DFT results

DD-PBE0 on HSE06 geometries predicts that the Si-O pair (Si(Hf)–O(i)) in ferroelectric orthorhombic HfO2 (charge -1, spin 1/2, about C1 symmetry, nucleus: Si with 6 O at 1.75 to 2.00 Å, part of the defect, 1.76 Å from the atom with the most spin) (remark: this charge is never the stable one; the electron may be partly the host's own) has a site spin magnetisation (Voronoi-cell integration) of -0.002 electrons.